Computed values

According to PBEsol, neutral Va_Y (next to 4 Se and 2 Si) in Y2SiSe (space group P4/mmm) (32-atom supercell, referenced to the pure elements) has a defect formation energy of 4.2 eV. At the r2SCAN+SOC level, Be2Hf (space group P6/mmm) shows a density of states within about 0.2 eV of the Fermi energy of 0.490 states/eV per atom and a mean carrier speed at the Fermi energy of 5.483 10⁵ m/s. At the r2SCAN level, a (100)-cut slab of Ru4Ir4Co (approximately 8 Å thick, indexed in the ordered unit cell, with Pt on the outermost Ir sites) shows a density of states within about 0.2 eV of the Fermi energy of 0.948 states/eV per atom, a spin polarisation near the Fermi level of -7.77 % and a highest spin moment of any atom of 1.944 μB. According to BEEF-vdW, neutral Va_Si (next to 2 Ge and 2 Si) in Ge5Si3 (space group P-4m2) (32-atom simulation cell, Ge-rich chemical potentials) (remark: doubtful: it includes the strain energy of another functional's geometry) has a defect formation energy of 2.6 eV.